Calculated properties

## CsKMnCl₄Br₂ (space group I4̄m2)
LDA results
computed band gap: 0.80 eV

## Mg₂Zn₅O₇ (magnesium zinc oxide) (space group C2/m)
optB88-vdW results
computed largest gap near E_F: 1.847 eV
computed E_LUMO − E_HOMO: 1.847 eV

## ZrSi₃O₈ (space group Cmmm), neutral silicon vacancy (site 2 of 2), 24-atom cell
PBEsol+SOC results
remark: doubtful: the moment doesn't fit the electron count, so bands are partly filled on this k-mesh
total spin moment per cell: 1.892 μB
maximum local spin moment: 0.564 μB
highest atom-resolved orbital moment m_L in absolute value: 0.006 μB

## (010)-oriented double perovskite La₂NiPtO₆ surface, 8.5 Å film
MACE-MPA-0 (machine-learned potential) results
surface formation energy: 1.17 J/m²

## Nb₂WGe₂ (niobium tungsten germanide) (space group P4/mbm)
PBEsol results
computed band gap: 0.00 eV

## CuIrPt₂Ni₄Al₈ (space group C2/m)
HSE06 results
density of electronic states g(E) within roughly 0.4 eV on either side of the Fermi level: 0.306 states/eV per atom
energy of mixing ΔE_mix (reference states: IrPtNi₂Al₄ and CuPtNi₂Al₄, both in space group R3̄m): 2.936 meV atom⁻¹

## MgI₂ (magnesium iodide) (space group R3̄m), two-dimensional structure, 1 layer
rVV10 results
electron band mass: 0.41 m0

## VCo₂Si₃ (vanadium cobalt silicide) (space group R3m), (112̄0) face, 7.5 Å film
optB86b-vdW results
computed band gap: 0.00 eV

## BaMnP (barium manganese phosphide) (space group P4/nmm)
PBEsol results
net spin moment: 0.52 μB/atom

## RhPtGe (rhodium platinum germanide) (space group F4̄3m), (110) face, 4.1 Å film
PBEsol+DMFT results
highest long-lived on-site d-electron moment in the paramagnetic (PM) phase: 0.216 μB
largest instantaneous d-shell magnetic moment: 1.221 μB
quasiparticle mass enhancement: 1.214

## intermetallic Ta₂Nb₃Au (space group Cmmm)
SevenNet-l3i5 (machine-learned potential) results
volume: 18.3 Å³/atom

## Mn3Fe8Si5 (space group Pm-3m)
HSE06 results
computed band gap: 0.00 eV

## Ca₂Co₂CuO₅ (calcium cobalt copper oxide) (space group Amm2)
r2SCAN results
remark: doubtful: the cell and its end members may not have kept one structure
energy of mixing ΔE_mix (reference states: Ca₂Cu₃O₅ and Ca₂Co₃O₅, both in space group Cmmm): 0.917 meV atom⁻¹

## (010)-oriented Cd₄ZnSeTe₄ surface (space group Cm), 4.5 Å film
r2SCAN results
surface formation energy: 0.24 J/m²

## ReSTe (space group P1̄), two-dimensional structure, 1 layer
r2SCAN+D3(BJ) results
VBM depth below vacuum: 5.21 eV

## (010)-oriented intermetallic Ta₆W₅Mo surface (space group Immm), 6.8 Å film
HSE06 results
remark: doubtful: it includes the strain energy of another functional's geometry
surface formation energy: 3.27 J/m²

## Mg₂Sc₃MnS₈ (magnesium scandium manganese sulfide) (space group R3̄m), neutral interstitial copper, 28-atom cell
PBEsol+DMFT results
highest long-lived on-site d-electron moment in the paramagnetic (PM) phase: 4.261 μB
largest instantaneous d-shell magnetic moment: 4.337 μB

## YSO (space group Cmce), neutral S vacancy, 36-atom cell
HSE06 results
computed largest gap near E_F: 2.787 eV
computed E_LUMO − E_HOMO: 2.787 eV

## HfTiGe (space group P-62m), (10-10) surface, 6.1 Å film
HSE06 results
remark: doubtful: it includes the strain energy of another functional's geometry
surface formation energy: 2.48 J/m²

## La2ZnPtO6 (space group P21/c)
rMS-RPBEl results
orientationally averaged effective hole mass (harmonic average): 1.883 m0

## CaCoCuGe₂ (calcium cobalt copper germanide) (space group I4̄m2), neutral germanium-on-cobalt antisite defect, 25-atom cell
BEEF-vdW results
remark: doubtful
total spin moment per cell: 2.303 μB

## Na4CoO4 (space group P-1)
N12 results
remark: not the ground state
maximum local spin moment: 2.848 μB

## VSe2 (space group P-6m2), sheet, 3 layers
SCAN+rVV10 results
remark: doubtful
E_vac − E_CBM: 5.35 eV

## La₅ScAs₂S (space group Cm)
PBEsol results
enthalpy of formation: -1.08 eV/atom

## GdCrO3 (space group Pnma)
rMS-RPBEl results
remark: not the ground state
net spin moment: 2.00 μB/atom

## Ge2SbSe3 (space group P21/m)
r2SCAN+rVV10 results
computed band gap: 0.00 eV

## intermetallic Ca₃Mg₂Al, thin (110)-oriented layer, about 11 Å thick
PBEsol results
a: 5.402 Å
length of lattice vector b: 11.58 Å
⟨d_NN⟩: 3.219 Å
separation of the outermost nuclei along the surface normal: 8.512 Å

## Mg₂NiPdO₆ (magnesium nickel palladium oxide) (space group R3)
TM results
volume: 9.9 Å³/atom

## (110)-oriented intermetallic Mg₂YAg surface (space group F4̄3m), 12.4 Å film
HSE06 results
remark: doubtful: it includes the strain energy of another functional's geometry
surface formation energy: 0.93 J/m²

## GdCoPb₂Si (gadolinium cobalt lead silicide) (space group Fmm2)
r2SCAN results
K_0: 78 GPa

## Co₃BSn (space group Pm3̄m)
r2SCAN results
density of electronic states g(E) within roughly 0.4 eV on either side of the Fermi level: 0.761 states/eV per atom

## ZrNbCGe (space group P-3m1)
PET-OMat-S (machine-learned potential) results
isotropic shear modulus μ (Hill approximation): 109.1 GPa
E_Hill: 269.0 GPa
elastic stiffness constant C11: 282.2 GPa
elastic stiffness constant C12: 102.8 GPa
elastic stiffness constant C13: 105.1 GPa
elastic stiffness constant C33: 325.5 GPa